First-principles data

bare monoclinic-phase ZrO2 (-111) substrate, surface Zr atom (bonded to 6 O, and to O of the adsorbate; 0.8 Å below the adsorbate-free surface's top heavy atom; one of 2 alike) beside reacted H2O2 (split into HO2 (on Zr) and H (on O)), 0.75 nm⁻² coverage by r2SCAN+rVV10 (remark: other products may be lower) => shortest bond length Zr-O 1.98 Å, longest bond length Zr-O 2.38 Å, bond length Zr-O (to the adsorbate) 2.38 Å